DFT results

HISS+SOC run on Ta2Ru(001) slab (#139), slab thickness = 14.5 Å finished: density of states within about 0.2 eV of the Fermi level = 0.696 states/eV per atom
GGA-PBEsol run on W3Ag(010) slab (#71), slab thickness = 6.6 Å finished: density of states within about 0.2 eV of the Fermi level = 0.987 states/eV per atom
GGA-PBEsol run on Cu3Au-type VPt3(311) slab, slab thickness = 3.5 Å finished: density of states within about 0.2 eV of the Fermi level = 1.185 states/eV per atom, spin polarisation near the Fermi level = 35.63 %, largest spin moment on one atom = 1.343 μB
HSE06 run on ordered Hf1.5Ti0.5Pd(110) slab (#99), slab thickness = 4.6 Å finished: density of states within about 0.2 eV of the Fermi level = 0.706 states/eV per atom